Computed values

r2SCAN+rVV10 predicts that ClF3 adsorbate on a fluorinated α-Al2O3(0001) slab, 15.3 bridging F atoms/nm² (intact molecule, surface coverage 0.73 nm^-2) (remark: not checked against measurements) has an adsorption energy E_ads (negative = exothermic) of -0.29 eV.

HSE06-D3//r2SCAN+rVV10 predicts that TiCl4 adsorbed on zinc-blende ZnS(110), with one H2S for each top Zn, a third of them split into SH and H (coverage 0.82 per nm², intact) (remark: not checked against measurements) has an adsorption energy E_ads (negative = exothermic) of -0.85 eV.

optB88-vdW//rev-vdW-DF2 gives IrF3 adsorbed on Si-terminated IrSi(011) (axes b < a < c) (remark: the same calculation in rev-vdW-DF2 missed its lab check; some starts fell apart, so it may be short-lived) an E_ads (negative if bound) of -5.06 eV and an energy of formation from Ir(s), HF(g) and H2(g) of 0.16 eV.

HSE06-D3//r2SCAN+rVV10 gives NH3 adsorbed on bare GaN(10-10) (coverage 1.01 per nm², intact) (remark: not checked against measurements) an adsorption energy E_ads (negative = exothermic) of -1.62 eV.

r2SCAN+rVV10 predicts that GaMe3 adsorbed on fluorinated wurtzite ZnO(10-10), with 11.9 F per nm² (intact molecule, surface coverage 0.75 nm^-2) (remark: not checked against measurements; partly dissociated, with a bond stretched by over 18%; the surface is metastable, as it has a lower form; at best metastable, as a reacted form is lower in r2SCAN+rVV10; a bond of the surface opens) has an adsorption energy E_ads (negative = exothermic) of -1.07 eV.

r2SCAN+rVV10 predicts that SiH2Me2 adsorbed on α-cristobalite SiO2(101) with 4.9 single silanols per nm² (intact molecule, surface coverage 0.61 nm^-2) (remark: this method missed its lab check) has an adsorption energy E_ads (negative = exothermic) of -0.39 eV.

HSE06-D3//r2SCAN+rVV10 gives C2H6 adsorbate on monoclinic HfO2(001) bearing 7.6 bridging F per nm² from fluorination (intact molecule, surface coverage 0.95 nm^-2) (remark: not checked against measurements; one of several forms of this termination; the surface is metastable, as it has a lower form) an adsorption energy E_ads (negative = exothermic) of -0.41 eV.

rev-vdW-DF2//r2SCAN+rVV10 gives Sn(NMe2)4 adsorbed on bare Ge(100), with buckled dimers (p(2×2)) (intact molecule, surface coverage 0.78 nm^-2) (remark: the same calculation in r2SCAN+rVV10 missed its lab check; at best metastable, as a reacted form is lower in r2SCAN+rVV10) an adsorption energy E_ads (negative = exothermic) of -2.15 eV.

rev-vdW-DF2//r2SCAN+rVV10 predicts that tricarbonyl(1,3-cyclohexadiene)ruthenium adsorbed on β-Si3N4(0001) with 6.0 F and 6.0 NH per nm² (coverage 0.67 per nm², intact) (remark: not checked against measurements) has an adsorption energy E_ads (negative = exothermic) of -0.52 eV.

optB88-vdW//rev-vdW-DF2 gives atomic fluorine adsorbed on the Si-terminated (112) surface of tetragonal MoSi2 with 7.3 preadsorbed silicon atoms per nm² (surface cell area 1.24 nm²) (remark: the same calculation in rev-vdW-DF2 missed its lab check on clean surfaces; the surface itself rearranges; the layer rearranges into a lower form than its reference; the search may have missed a lower arrangement of the layer) an E_ads (negative if bound) of -5.37 eV and a shift in adsorption energy vs. the clean surface (positive if weaker) of 0.23 eV.

rev-vdW-DF2 predicts that SiMe4 adsorbed on bare Ir(111) (intact molecule, surface coverage 0.98 nm^-2) (remark: the same calculation in r2SCAN+rVV10 missed its lab check) has an adsorption energy E_ads (negative = exothermic) of -0.44 eV.

RPBE-D3//r2SCAN+rVV10 gives O3 adsorbed on a free monolayer of MoS2 (coverage 0.72 per nm², intact) (remark: not checked against measurements; at best metastable, as a reacted form is lower in r2SCAN+rVV10) an adsorption energy E_ads (negative = exothermic) of -0.19 eV.